Calculated properties

formula; case; functional; remark; result
the reaction CH3CH* + O* → CH3C* + OH* on Mo(321); -; r²SCAN+rVV10//rev-vdW-DF2; not checked against measurements; ΔE_rxn (species adsorbed separately) 0.02 eV
clean Ru(0001); "reaction MoO2Cl2 → MoOCl2* + O* at a full inhibitor layer of 3-hexyne (bound by hexyne → C6H9* + ½ H2; 3.2 per nm²), 1.57 nm² supercell"; r²SCAN+rVV10; "not checked against measurements; the inhibitors move aside, over an unknown barrier"; reaction energy to the adsorbed products, relative to the separated reactants -0.93 eV